Calculations on the (110) surface of SrScAgSSe2 (space group Cmcm) (7.7 Å film) with r2SCAN+D3(BJ)-ATM yield an ionization energy of 5.04 eV.
Calculations on the anti-PbCl2-type dirubidium telluride(001) surface (10.9 Å film) with GGA-PBEsol yield an ionization energy of 3.22 eV. Experimentally, Rb2Te (phase not stated) has an ionisation energy of 3.7 eV (photoemission threshold).
Calculations on a two-dimensional crystal of Sb$_{6}$SeTe$_{8}$ (space group C2/m) (1 layer) with TASK yield an ionization energy of 4.90 eV.
With r2SCAN+D3(BJ), we obtain for a two-dimensional crystal of ordered In$_{0.25}$Ga$_{0.75}$Se (space group Cm) (1 layer) (remark: doubtful) an ionization energy of 6.15 eV.
With GGA-PBEsol, we obtain for a (0001) film of AcAt3 (about 12 Å thick, with I for the outermost At) an ionization energy of 5.53 eV.
Calculations on a sheet of orthorhombic SiAs2 (space group Pbam) (1 layer) with HISS yield an ionization energy of 5.94 eV.
Calculations on a two-dimensional crystal of In$_{2}$AlGaS$_{3}$Se with PBEsol+D3 (remark: doubtful) yield an ionization energy of 6.14 eV.
With r2SCAN+D3(BJ)-ATM, we obtain for the InGa$_{4}$PAs$_{4}$(11-20) surface (space group R3m) (4.0 Å film) an ionization energy of 5.53 eV.
With LDA, we obtain for the (10-10) surface of MgCd2Se3 (space group P-3m1) (10.3 Å film) an ionization energy of 5.16 eV.
Calculations on the (100) surface of Na2PtSe2 (space group Cmc21) (3.7 Å film) with HSE yield an ionization energy of 4.64 eV.
Calculations on the (100) surface of Cs2MoOCl5 (space group I4mm) (14.3 Å film) with GGA-PBEsol yield an ionization energy of 5.29 eV.
With r2SCAN+rVV10, we obtain for a two-dimensional crystal of Sn$_{2}$TeSe$_{6}$ (space group C2/m) (2 layers) an ionization energy of 5.69 eV.